## wet-etch step in which H3PO4 and H3O⁺ in water jointly break the Si-O bond of the SiO2 cluster model Si(OH)2F-OSi(OH)3, extra explicit H2O: 3, etchant: 1 mol/L, preassociated, mechanism: associative
PBE0-D3(BJ)/SMD//B3LYP-D4 results
remark: this method missed its lab check
ΔG(separated reactants → product complex) at 25 °C: 27.5 kJ mol⁻¹

## the aqueous cleavage of the Si-O bond of Si(OH)2F-OSi(OH)3 (a cluster model of SiO2) by acid hydrolysis with H3O⁺, 4 further explicit waters, etchant at 1 mol/L, associative path
ωB97M-V/SMD//B3LYP-D4 results
remark: this method missed its lab check; probably too high, as the hydronium must stay beside the bond
ΔG(separated reactants → product complex) at 25 °C: 41.9 kJ mol⁻¹